First-principles data

DFT-PBEsol run on TiZrNa2RbCsO6 (#38) finished: transverse acoustic velocity vT in polycrystalline form = 2.233 km s⁻¹, Debye temperature ΘD from the average sound velocity = 295.0 K
DFT-PBEsol run on Al3PAs2 (#119) finished: transverse acoustic velocity vT in polycrystalline form = 3.553 km s⁻¹, Debye temperature ΘD from the average sound velocity = 419.8 K
DFT-PBEsol run on Sc2N (I41/amd) finished: transverse acoustic velocity vT in polycrystalline form = 4.630 km s⁻¹, Debye temperature ΘD from the average sound velocity = 611.8 K
PET-OMAD-S (machine-learned potential) run on Mg2CuAgSb2 (P-4m2) finished: transverse acoustic velocity vT in polycrystalline form = 2.054 km s⁻¹, Debye temperature ΘD from the average sound velocity = 248.4 K
MACE-MPA-0 (machine-learned potential) run on Nb2IrPt5 (I4/mmm) finished: transverse acoustic velocity vT in polycrystalline form = 2.406 km s⁻¹, Debye temperature ΘD from the average sound velocity = 320.2 K
DFT-r2SCAN run on FeNaO3 (#167) (remark: not the ground state) finished: transverse acoustic velocity vT in polycrystalline form = 3.952 km s⁻¹, Debye temperature ΘD from the average sound velocity = 621.9 K
PET-OMat-S (machine-learned potential) run on Cd2HgMgSSe3 (Pm) finished: transverse acoustic velocity vT in polycrystalline form = 1.723 km s⁻¹, Debye temperature ΘD from the average sound velocity = 189.1 K
PBE0 run on K2SeSO8 (#1) (remark: doubtful: it relaxed to a cell whose proportions differ from the given one's by over 8%) finished: transverse acoustic velocity vT in polycrystalline form = 1.868 km s⁻¹, Debye temperature ΘD from the average sound velocity = 239.5 K
DFT-PBEsol run on AlCuPtRu (#47) finished: transverse acoustic velocity vT in polycrystalline form = 2.692 km s⁻¹, Debye temperature ΘD from the average sound velocity = 380.3 K
PET-OMAD-S (machine-learned potential) run on TiCuAg (P63/mmc) finished: transverse acoustic velocity vT in polycrystalline form = 2.324 km s⁻¹, Debye temperature ΘD from the average sound velocity = 318.2 K
PBEsol+D3(BJ)-ATM run on Sc2Mg2N2SO (#139) finished: transverse acoustic velocity vT in polycrystalline form = 5.541 km s⁻¹, Debye temperature ΘD from the average sound velocity = 798.1 K
DFT-PBEsol run on AlCo2FeC (#123) finished: transverse acoustic velocity vT in polycrystalline form = 4.481 km s⁻¹, Debye temperature ΘD from the average sound velocity = 688.9 K
r2SCAN+D3(BJ) run on BaSeSO6 (#146) finished: transverse acoustic velocity vT in polycrystalline form = 1.093 km s⁻¹, Debye temperature ΘD from the average sound velocity = 130.6 K
MACE-MPA-0 (machine-learned potential) run on AlPOTe2Se (#1) finished: transverse acoustic velocity vT in polycrystalline form = 1.718 km s⁻¹, Debye temperature ΘD from the average sound velocity = 187.4 K
DFT-PBEsol run on AuLuSrS3 (#63) finished: transverse acoustic velocity vT in polycrystalline form = 1.844 km s⁻¹, Debye temperature ΘD from the average sound velocity = 221.7 K
DFT-PBEsol run on Zn2GeSiSb2As2 (#5) finished: transverse acoustic velocity vT in polycrystalline form = 2.534 km s⁻¹, Debye temperature ΘD from the average sound velocity = 288.4 K
DFT-PBEsol run on Mn2BaSbAs (#107) (remark: not the ground state) finished: transverse acoustic velocity vT in polycrystalline form = 2.391 km s⁻¹, Debye temperature ΘD from the average sound velocity = 285.3 K
DFT-PBEsol run on AlGaB2N4 (#160) finished: transverse acoustic velocity vT in polycrystalline form = 5.613 km s⁻¹, Debye temperature ΘD from the average sound velocity = 916.5 K
HISS run on AlInLi2S2Se2 (#1) finished: transverse acoustic velocity vT in polycrystalline form = 2.420 km s⁻¹, Debye temperature ΘD from the average sound velocity = 284.4 K
DFT-PBEsol run on OsRbCsO2F4 (#8) finished: transverse acoustic velocity vT in polycrystalline form = 1.388 km s⁻¹, Debye temperature ΘD from the average sound velocity = 177.1 K
PET-MAD-S 1.6 (machine-learned potential) run on Al2Sc2GaN5 (#5) finished: transverse acoustic velocity vT in polycrystalline form = 4.396 km s⁻¹, Debye temperature ΘD from the average sound velocity = 637.1 K
DFT-PBEsol run on TaBiSrBaO6 (#146) finished: transverse acoustic velocity vT in polycrystalline form = 2.492 km s⁻¹, Debye temperature ΘD from the average sound velocity = 336.0 K
PET-OMat-S (machine-learned potential) run on CoFeNb10 (#139) finished: transverse acoustic velocity vT in polycrystalline form = 1.748 km s⁻¹, Debye temperature ΘD from the average sound velocity = 229.7 K
DFT-PBEsol run on InAgAu2 (#123) finished: transverse acoustic velocity vT in polycrystalline form = 1.171 km s⁻¹, Debye temperature ΘD from the average sound velocity = 151.5 K
DFT-PBEsol run on PdHfSi (#12) finished: transverse acoustic velocity vT in polycrystalline form = 2.817 km s⁻¹, Debye temperature ΘD from the average sound velocity = 372.7 K
DFT-r2SCAN run on Sn2Si2CGe3 (Pmm2) finished: transverse acoustic velocity vT in polycrystalline form = 3.088 km s⁻¹, Debye temperature ΘD from the average sound velocity = 367.8 K
DFT-PBEsol run on Cu2SrSiS3Se (#1) finished: transverse acoustic velocity vT in polycrystalline form = 2.315 km s⁻¹, Debye temperature ΘD from the average sound velocity = 280.8 K
DFT-PBEsol run on MgSiPAs (#24) finished: transverse acoustic velocity vT in polycrystalline form = 3.134 km s⁻¹, Debye temperature ΘD from the average sound velocity = 372.6 K
DFT-PBEsol run on KNa2RbAg2Bi2 (Pm) finished: transverse acoustic velocity vT in polycrystalline form = 1.163 km s⁻¹, Debye temperature ΘD from the average sound velocity = 122.3 K
DFT (LDA) run on AlMo6Ge (#200) finished: transverse acoustic velocity vT in polycrystalline form = 3.735 km s⁻¹, Debye temperature ΘD from the average sound velocity = 507.9 K
DFT-PBEsol run on Ga3Cs3Sb2AsH3 (#146) finished: transverse acoustic velocity vT in polycrystalline form = 1.926 km s⁻¹, Debye temperature ΘD from the average sound velocity = 214.3 K
DFT-PBEsol run on RbCsAg3AuAs2 (Cm) finished: transverse acoustic velocity vT in polycrystalline form = 1.022 km s⁻¹, Debye temperature ΘD from the average sound velocity = 107.6 K